First-principles data

Task: estimate the rev-vdW-DF2 result for an ordered monolayer of the alcohol C10H5F17O (R-OH → RO* + H*, R = 1H,1H,2H,2H-perfluorodecyl, H* on a surface anion) on clean (-111) surface of monoclinic HfO₂ (2.29 molecules per nm², 1 per cell) (remark: this kind of calculation missed its lab check).
Answer: monolayer thickness (from the uncoated surface's top atom to the molecules', not counting H) 9.3 Å

Q: What does PBEsol on HSE06 geometries give for an N vacancy (charge +1; 5.1 Å into the amorphous Si3N4 from the interface at the Ga face (0001) of GaN; nearest its centre are Si at 1.7 Å, Si at 2.1 Å and N at 2.7 Å) in a stack of polar-oriented GaN with Si₃N₄ overlayers (remark: atoms' shifts narrowly missed their lab check; one small model of the interface; includes a wider rearrangement of the stack; atoms move off their sites)?
A: The initial-state Si 2p binding-energy shift caused by the defect (one atom 1.7 Å from the defect's centre) is 0.42 eV, the initial-state Si 2p binding-energy shift caused by the defect (one atom 2.1 Å from the defect's centre) is -0.43 eV, the initial-state N 1s binding-energy shift caused by the defect (one atom 2.7 Å from the defect's centre, the lower in value of 2 sorts there) is -1.13 eV, the initial-state N 1s binding-energy shift caused by the defect (one atom 2.7 Å from the defect's centre, the higher in value of 2 sorts there) is 0.09 eV, the initial-state N 1s binding-energy shift caused by the defect (one atom 2.8 Å from the defect's centre) is 0.91 eV and the initial-state N 1s binding-energy shift caused by the defect (one atom 2.9 Å from the defect's centre) is 0.84 eV.

Task: estimate the a collision-limit estimate on PBE0-D3(BJ) result for the gas-phase reaction RhBr → Rh + Br (remark: not checked against measurements; spin-orbit coupling is treated only roughly; a ground state's spin is unsure).
Answer: log10 of an upper bound on the high-pressure rate constant in s⁻¹ (200 °C) -21.9, log10 of an upper bound on the high-pressure rate constant in s⁻¹ (300 °C) -15.5 and log10 of an upper bound on the high-pressure rate constant in s⁻¹ (400 °C) -11.1

Q: What does PBEsol ΔSCF on r2SCAN geometries give for an O atom (bonded to 1 Ti at 1.83 Å and 2 Hf at 2.07 to 2.10 Å; 2.8 Å from the defect's centre; 1.8 Å into the amorphous HfO2 from the electrode's outer plane) at interstitial O (1.8 Å into the amorphous HfO2 from the electrode's outer plane) in a stack of TiN(001)/a-HfO₂/TiN(001) stack with 5.2 extra O atoms per nm² (remark: atoms' shifts narrowly missed their lab check; one small model of the interface; the stack has a lower, rebuilt form; includes a wider rearrangement of the stack; atoms move off their sites; the oxide's binding energies are probably too high)?
A: The core-level O 1s binding energy (from the Fermi level, calibrated to one measured line) is 529.79 eV.

Q: What does ωB97M-V/SMD//B3LYP-D4 with no outer waters give for the aqueous complexation reaction [Co(NH₃)₄(H₂O)₂]2+ + NH₃ = [Co(NH₃)₅(H₂O)]2+ + H₂O (remark: this method missed its lab check; the method's mean absolute error on like measurements is 8.1 log units)?
A: The log10 of the binding constant at 25 °C is 2.8 and the standard Gibbs energy of reaction at 25 °C is -16.1 kJ/mol.

Task: estimate the PBEsol result for Sn-doped, O-deficient polar orthorhombic Pca2_1 Hf₀.₅Zr₀.₅O₂ with Sn on 6.25% of cation sites and uncompensated vacancies on 1.56% of O sites (stress-free, one quasi-random Hf15Zr15Sn2O63 cell, uniform polarization reversal through the tetragonal structure) (remark: the same calculation in r2SCAN+rVV10 missed its lab check; real films switch at far lower fields).
Answer: intrinsic coercive field from the path's steepest slope (forward) 12.5 MV/cm and intrinsic coercive field from the path's steepest slope (backward) 8.7 MV/cm

Q: What does LAK on r2SCAN geometries give for an O atom (bonded to 2 In and 2 Zn; 2.80 Å from the defect) at an O vacancy holding two H (charge 0; as two H on metals; the missing O was bonded to 2 In, 1 Ga and 1 Zn; nearest metals In at 2.0 Å, Ga at 2.3 Å, In at 2.5 Å, Zn at 2.5 Å and Zn at 3.4 Å) in amorphous InGaZnO4 of low density (4.75 g/cm³) (remark: such values missed their lab check; a learned potential made the glass; the sign means little, as η is near 1)?
A: The quadrupole coupling C_Q of ¹⁷O is 1.79 MHz.

Task: estimate the r2SCAN+rVV10 result for N₂(ads) on TiN(111) with oxygen termination (1 ML, next nitrogen sites) and an H:O ratio of 1:3 in the terminating layer, H being bound to O (coverage 1.08 per nm², intact) (remark: an idealized termination).
Answer: net Bader charge on the adsorbate 0.00 e and work function change on adsorption 0.00 eV

Q: What does r2SCAN give for a Ga atom (bonded to 5 O at 1.86 to 2.14 Å) in In-Ga-Zn oxide (amorphous, 4:2:3 metal atomic ratio) (defect-free, quenched sample 2) (remark: such values missed their lab check; a learned potential made the glass)?
A: The quadrupole coupling C_Q of ⁷¹Ga is 29.4 MHz and the field-gradient asymmetry η is 0.25.

Q: What does ωB97M(2)//PBE0-D3(BJ) give for the gas-phase reaction SiH3(NEt2) → SiH2 + HNEt2 (remark: not checked against measurements)?
A: The activation enthalpy at 298 K (one step) is 275.2 kJ/mol.

Task: estimate the r2SCAN+rVV10 result for trichloro(cyclopentadienyl)hafnium adsorbed on a full inhibitor layer of (dimethylamino)trimethylsilane (bound by SiMe3(NMe2) → SiC5H14N* + ½ H2; 1.9 per nm²), less one molecule per cell, on clean Ru(0001) (1.57 nm² cell) (remark: not checked against measurements).
Answer: molecular adsorption energy (negative if bound) -2.84 eV

Q: What does r2SCAN+rVV10 give for AlMe3 adsorbed on amorphous Si3N4 with 4.3 F and 4.3 NH per nm² (coverage 0.86 per nm², intact) (remark: one small patch, and a learned potential made the glass; the surface is metastable, as it has a lower form)?
A: The deformation energy of the surface is 0.24 eV, the deformation energy of the adsorbate is 0.25 eV, the interaction energy of the deformed adsorbate and surface is -1.56 eV and the nonlocal dispersion term of the adsorption energy is -0.32 eV.

Q: What does collision-limit rate theory on ωB97M-V//ωB97X-D3(BJ) give for the protonolysis reaction IrCl(CO)₃(g) + CH₃OH(g) → Ir(CH₃O)(CO)₃(g) + HCl(g) (remark: this method missed its lab check on rates; no saddle was found, and the real rate may be far lower)?
A: The log10 of an upper bound on the reaction probability per collision (100 °C, high-pressure limit) is -13.7, the log10 of an upper bound on the reaction probability per collision (200 °C, high-pressure limit) is -11.0, the log10 of an upper bound on the reaction probability per collision (300 °C, high-pressure limit) is -9.2 and the log10 of an upper bound on the reaction probability per collision (400 °C, high-pressure limit) is -7.9.

Task: estimate the DD-r2SCAN result for Ti_Zr in m-zirconium(IV) oxide (in its lowest form at each charge) (remark: not checked against measurements).
Answer: transition level above valence band (-1/-2) 5.53 eV, pressure coefficient of the transition level's height above the valence band (-1/-2) 37 meV/GPa and pressure coefficient of the transition level's depth below the conduction band (-1/-2) -35 meV/GPa

Task: estimate the ωB97M-V//r2SCAN+rVV10 with a CCSD(T) cluster correction result for the etch step (*O)Si(CH3)3 + FNO(g) → (*O)SiF(CH3)2 + CH3(NO)(g) (FNO replacing CH3) on α-cristobalite SiO2(101) with 2.4 OSiMe3 and 2.4 OH per nm² (1.63 nm² cell) (remark: not checked against measurements).
Answer: adsorption energy before reaction (negative if bound) -0.13 eV and reaction energy (from the separated reactants to the separated products) -2.18 eV

Task: estimate the r2SCAN result for interstitial H in wurtzite BeO in P63mc (charge +1) (remark: such values missed their lab check).
Answer: initial-state O 1s binding-energy shift from the perfect crystal (one atom 1.0 Å from the defect's centre) 2.22 eV, initial-state O 1s binding-energy shift from the perfect crystal (mean over 3 atoms 2.1 Å from the defect's centre) 0.93 eV, initial-state O 1s binding-energy shift from the perfect crystal (mean over 6 atoms 2.8 Å from the defect's centre) 0.59 eV and initial-state O 1s binding-energy shift from the perfect crystal (one atom 3.5 Å from the defect's centre) 1.46 eV